- bare (0001) face of beta-Si3N4, O atom (bonded to C, and to Si of the surface; accepting an H bond from O) of intact adsorbed hexafluoroacetylacetone (enol), surface concentration Γ = 0.67 nm⁻²: r²SCAN on r²SCAN+rVV10 geometries (remark: the surface is metastable, as it has a lower form; at best metastable, as a reacted form is lower) Bader charge on O in the ground state -1.28 e, Bader charge of O with the core hole (hole charge included) -0.76 e, adsorbate Bader electron gain in the core-hole state (overstates charge transfer) 0.36
- amorphous InGaZnO4 with 6.9 OH per nm², O atom (in Cl2HOTi; bonded to H and Ti, and to Ga of the surface) of the adsorbed product of the step O-TiCl3* + H2O → O-TiCl2(OH)* + HCl (earlier: TiCl4 binds at O-H and loses Cl as HCl), coverage 0.86 per nm²: r²SCAN on r²SCAN+rVV10 geometries (remark: one small patch, and a learned potential made the glass; the surface is metastable, as it has a lower form; the product may have lower forms) Bader charge on O in the ground state -1.27 e, Bader charge of O with the core hole (hole charge included) -0.78 e, adsorbate Bader electron gain in the core-hole state (overstates charge transfer) 0.25